Calculated properties

Mo3W2Ru (space group P4/mmm) by SevenNet-0 (machine-learned potential) => frequency of the lowest Γ-point optical mode (negative values denote imaginary frequencies) 56.41 cm-1
Mg2La3In (space group Cmmm) by DFT-PBEsol => VRH shear modulus G 21.12 GPa, E_Hill 53.96 GPa, Drude plasma energy ħω_p averaged over directions 2.871 eV, ρ0λ averaged over transport directions 18.49 10⁻¹⁶ Ω m², Hill-averaged Poisson ratio 0.277, longitudinal acoustic velocity (polycrystalline average) 3.561 km s⁻¹